Computed values

Within HSE, ordered Cd0.4Zn0.6S0.2Se0.8 (space group R3m) is found to have a computed smallest direct gap of 1.824 eV.
Ca3Ga2O6 (calcium gallium oxide) (space group I4/mmm) was studied in r2SCAN+D3(BJ)-ATM, where its hole mass (harmonic mean over directions) equals 1.070 m_e.
Within GGA-PBEsol, Zn2Ga2Sn2BiSb5 (space group C2) is found to have a shear modulus (Hill average) of 22.16 GPa, a Young's modulus (Hill average) of 57.38 GPa, a highest zone-centre vibration of the computed cell of 205.1 cm⁻¹, an energy of mixing from ZnGaSnSb3 and ZnGaSnBi3 in the Imm2 structure of 0.259 meV/atom, a Poisson's ratio (Hill average) of 0.295 and a longitudinal speed of sound in a polycrystal of 3.575 km/s.
Within EAM (force field), ZrTa2W intermetallic (space group P4/mmm) is found to have a volume of 18.2 Å³/atom.
ordered Ga0.8Al0.2As (space group Imm2) was studied in PET-OMat-S (machine-learned potential), where its volume equals 23.8 Å³/atom.
rutile VO2 (space group P42/mnm) (at 2.5 GPa) was studied in GGA-PBEsol, where its net moment equals 0.33 μB/atom.
ordered CaI0.5Cl1.5 (space group Cm) was studied in r2SCAN+rVV10 (remark: doubtful), where its mean electron mass equals 1.26 m_e.
BaSn2 intermetallic (space group P-3m1) was studied in HSE, where its computed band gap equals 0.00 eV.
Within PET-OMat-S+D3(BJ) (machine-learned potential), Li2HfCl6 (lithium hafnium chloride) (space group R-3) (-3% uniaxial strain along [11-20]) is found to have a volume of 21.7 Å³/atom.
Hf2GeN4 (space group I-42d) (-1.2% uniaxial strain along [001]) was studied in DD-RSH-CAM, where its computed band gap equals 3.09 eV.
Within r²SCAN, La4Ti3O12 (space group R-3) (+1.2% biaxial strain in the (11-20) plane) is found to have a lowest optical phonon at the zone centre (negative if imaginary) of 73.92 cm⁻¹, a mean electronic relative permittivity of 5.474 and a long-wavelength refractive index (mean over directions) of 2.340.
Within PET-OMat-S (machine-learned potential), D022 NbAl3 (space group I4/mmm) (-1% uniaxial strain along [100]) is found to have a volume of 16.0 Å³/atom.